Computed values

DFT (r2SCAN) gives an O atom (neighbours Ga at 1.93 Å (which has 4 O), Ga at 1.96 Å (3 O), Zn at 2.20 Å (5 O), In at 2.29 Å (6 O); 2.67 Å from the defect) at an O vacancy (charge +1; the missing O was bonded to 1 In, 1 Ga and 1 Zn; nearest metals Ga at 1.9 Å, Zn at 2.0 Å, In at 2.9 Å, Ga at 3.1 Å and Ga at 3.2 Å) in amorphous phase of In-Ga-Zn-O with 1:2:1 cation stoichiometry (remark: not checked against measurements; a learned potential made the glass; this form is never the stable one in HSE06) an isotropic ¹⁷O hyperfine constant a_iso of -51.1 MHz, an oxygen-17 principal hyperfine parameter A of smallest magnitude of -38.4 MHz, a ¹⁷O hyperfine coupling A_yy (intermediate-magnitude principal value) of -38.4 MHz and a principal value of A(¹⁷O) with the largest magnitude of -76.3 MHz.